We ran PBEsol on Zr2N2O (I4/mmm) and found that its Debye temperature from elastic wave velocities is 389.1 K.

When AlSb (F-43m) is measured, the Debye temperature is 292 K (referred to 0 K). We ran PBEsol on wurtzite AlSb (P63mc) and found that its Debye temperature from elastic wave velocities is 280.4 K.

We ran PBEsol on InAlN2 (P-4m2) and found that its Debye temperature from elastic wave velocities is 537.3 K.

When In2Al2As3Sb (Pm) is calculated with PET-MAD-S 1.6 (machine-learned potential), the Debye temperature from elastic wave velocities is 269.1 K.

We ran optB88-vdW on TaP (P-6m2) and found that its Debye temperature from elastic wave velocities is 441.1 K.

When CdZnSSe (Pmm2) is calculated with PBEsol, the Debye temperature from elastic wave velocities is 244.1 K.

When In3P2As (I-4m2) is calculated with PBEsol, the Debye temperature from elastic wave velocities is 273.5 K.

When CuAu-ordered GaInP2 is calculated with LDA, the Debye temperature from elastic wave velocities is 358.8 K.

We ran LDA on Sn2GeSi (P-4m2) and found that its Debye temperature from elastic wave velocities is 304.7 K.

When GaAlP2 (P3m1) is calculated with PBEsol, the Debye temperature from elastic wave velocities is 465.6 K.

We ran MACE-MPA-0 (machine-learned potential) on Nb2S5 (I4/mmm) and found that its Debye temperature from elastic wave velocities is 228.3 K.

When Zr3GeO8 (P2/m) (on the lattice of Sn3GeO8) is calculated with PBE, the Debye temperature from elastic wave velocities is 611.9 K.